{"compound": "Hf2Zr2Co2In5", "space_group": "P2/m", "method": "SG4", "near-Fermi-level density of states (DOS, window half-width ≈ 0.4 eV) [states/eV per atom]": 0.548}
{"compound": "KZnSb", "space_group": "P63/mmc", "system": "(11-20) surface, 4.5 Å film", "method": "GAM", "CBM depth below vacuum [eV]": 2.40}
{"compound": "G-phase Al16Ni7Ti6", "system": "Sn(Al) (12-fold site), on 1 of 16 sublattice sites", "method": "mBEEF", "remark": "doubtful: it includes the strain energy of another functional's geometry", "ΔE_sub [eV]": 1.09}
{"compound": "Ta3Mo2", "space_group": "P4/mmm", "method": "r²SCAN", "near-Fermi-level density of states (DOS, window half-width ≈ 0.4 eV) [states/eV per atom]": 0.878}
{"compound": "Ba3SrO8", "space_group": "Fmmm", "method": "SevenNet-l3i5 (machine-learned potential)", "remark": "doubtful: the cell and its end members may not have kept one structure", "ΔE_mix vs. Immm SrO2 and Immm BaO2 [meV atom⁻¹]": 12.07}
{"compound": "tetragonal NiPdPt2Fe6", "space_group": "P4mm", "system": "Ru(Fe) (site 1 of 6), dopant: Ru, 4.17%", "method": "PBEsol", "unit-cell parameter a [Å]": 2.676, "c lattice constant [Å]": 17.48, "avg. dopant–NN distance (12 neighbors) [Å]": 2.606, "relative change in mean atomic volume [%]": 0.442}
{"compound": "monoclinic Pd2Pt3Fe4", "space_group": "C2/m", "system": "(001) slab, slab thickness = 7.7 Å", "method": "r²SCAN+SOC", "net magnetization [μ_B/atom]": 1.68}
{"compound": "monoclinic PbCdK2O4", "space_group": "P2/m", "system": "H(i)^{0}, 32 atoms/cell", "method": "r²SCAN", "maximum host-atom displacement Δr_max [Å]": 0.447}